First-principles data

C$_{12}$H$_9$ClMnN$_8$ [P$\bar{1}$] by r2SCAN+rVV10 => second-order elastic constant C$_{44}$ 8.4 GPa, second-order elastic constant C$_{55}$ 3.7 GPa, second-order elastic constant C$_{66}$ 4.3 GPa, second-order elastic constant C$_{14}$ 0.4 GPa, second-order elastic constant C$_{15}$ 1.1 GPa, second-order elastic constant C$_{16}$ -2.6 GPa
LaIrPO [P4/nmm] by r²SCAN => second-order elastic constant C$_{11}$ 255 GPa, second-order elastic constant C$_{12}$ 105 GPa, second-order elastic constant C$_{13}$ 74.2 GPa, second-order elastic constant C$_{33}$ 148 GPa, second-order elastic constant C$_{44}$ 47.6 GPa, second-order elastic constant C$_{66}$ 108 GPa
Mg2CrWO6 [P21/c] by r2SCAN+U => second-order elastic constant C$_{46}$ 2.6 GPa
Mg-Zr-Ru compound MgZr$_3$Ru$_2$ [P4/mmm] by r²SCAN => second-order elastic constant C$_{11}$ 263 GPa, second-order elastic constant C$_{12}$ 78.4 GPa, second-order elastic constant C$_{13}$ 86.7 GPa, second-order elastic constant C$_{33}$ 143 GPa, second-order elastic constant C$_{44}$ 65.0 GPa, second-order elastic constant C$_{66}$ 65.0 GPa
Zr$_2$ZnAs (zirconium zinc arsenide) [P2$_1$/m] by r²SCAN => second-order elastic constant C$_{11}$ 250 GPa, second-order elastic constant C$_{12}$ 75.8 GPa, second-order elastic constant C$_{13}$ 74.0 GPa, second-order elastic constant C$_{22}$ 224 GPa, second-order elastic constant C$_{23}$ 98.9 GPa, second-order elastic constant C$_{33}$ 198 GPa
La-Mg-Ag compound LaMg$_6$Ag$_2$ [P4/mmm] by r²SCAN => second-order elastic constant C$_{11}$ 56.1 GPa, second-order elastic constant C$_{12}$ 41.6 GPa, second-order elastic constant C$_{13}$ 45.2 GPa, second-order elastic constant C$_{33}$ 52.6 GPa, second-order elastic constant C$_{44}$ 34.3 GPa, second-order elastic constant C$_{66}$ 30.8 GPa
Hf$_4$S (hafnium sulfide) [P2/c] by r²SCAN => second-order elastic constant C$_{44}$ 65.0 GPa, second-order elastic constant C$_{55}$ 77.0 GPa, second-order elastic constant C$_{66}$ 70.2 GPa, second-order elastic constant C$_{15}$ -1.4 GPa, second-order elastic constant C$_{25}$ 29.4 GPa, second-order elastic constant C$_{35}$ -24.5 GPa
BaSrHfO$_4$ (barium strontium hafnium oxide) [I4mm] by r²SCAN => second-order elastic constant C$_{11}$ 258 GPa, second-order elastic constant C$_{12}$ 53.1 GPa, second-order elastic constant C$_{13}$ 71.2 GPa, second-order elastic constant C$_{33}$ 218 GPa, second-order elastic constant C$_{44}$ 39.3 GPa, second-order elastic constant C$_{66}$ 65.7 GPa
skutterudite Sn$_3$Ir$_2$Se$_3$ [R$\bar{3}$] by r²SCAN => second-order elastic constant C$_{15}$ 0.2 GPa
SrAg$_2$BiSb (strontium silver bismuth antimonide) [P4/nmm] by r2SCAN+rVV10 => second-order elastic constant C$_{11}$ 78.1 GPa, second-order elastic constant C$_{12}$ 52.2 GPa, second-order elastic constant C$_{13}$ 41.9 GPa, second-order elastic constant C$_{33}$ 91.6 GPa, second-order elastic constant C$_{44}$ 19.2 GPa, second-order elastic constant C$_{66}$ 22.7 GPa
Li$_2$CuSb (lithium copper antimonide) [F$\bar{4}$3m] by r²SCAN => second-order elastic constant C$_{11}$ 81.9 GPa, second-order elastic constant C$_{12}$ 45.0 GPa, second-order elastic constant C$_{44}$ 65.2 GPa
CoMo$_2$S$_4$ (cobalt molybdenum sulfide) [C2/c] by r²SCAN => second-order elastic constant C$_{44}$ 50.4 GPa, second-order elastic constant C$_{55}$ 70.7 GPa, second-order elastic constant C$_{66}$ 75.0 GPa, second-order elastic constant C$_{15}$ -2.3 GPa, second-order elastic constant C$_{25}$ 23.0 GPa, second-order elastic constant C$_{35}$ 10.1 GPa